DFT results

a mean-field microkinetic model on r²SCAN+rVV10//rev-vdW-DF2 (worse than guessing on published processes) predicts that thermal ALD of NbSi2 on Si-terminated NbSi2(10-12) from NbBr5, then SiH4 (doses: 10 Pa for 2 s then 100 Pa for 10 s, with 5 s purges) (remark: this model missed its lab check; some by-products' volatility is assumed; saturation is unsure, as dense layers rebuild the surface; no growth of NbSi2; that may be false, as this functional puts deposition too far uphill) has a net Nb GPC at 100 °C of 0.00 atoms/nm² and a net Si GPC at 100 °C of -0.012 atoms/nm².